Simulation summary

With DFT (r2SCAN), we obtain for the (20-21) surface of Ni3Si [P63/mmc] (no spin) a work function of 4.94 eV. Calculations on the (0001) surface of TaWSe4 [P-3m1] with r2SCAN+D4 yield a work function of 4.63 eV. With rev-vdW-DF2, we obtain for Cu2TeI [R3m, no. 160] a volume of 26.4 Å³ per atom. Calculations on Ba3Y2O6 [Cmce] with DFT (r2SCAN) yield a bulk modulus of 89 GPa.